Simulation summary

Task: estimate the r2SCAN result for Co6Ni5 in P-1.
Answer: maximum local moment m_max 2.01 Bohr magnetons, volume magnetization μ0M 1.45 T, absolute DOS spin polarization at EF 69 % and energy change from FM to the most stable non-FM ordering 85 meV per magnetic atom